[DFT (r2SCAN)] Dy2HfS5 in Pnma: mean Bader basin volume V_Bader of Dy = 15.2 Å³, mean Bader basin volume V_Bader of Hf = 12.1 Å³, mean Bader basin volume V_Bader of S = 23.7 Å³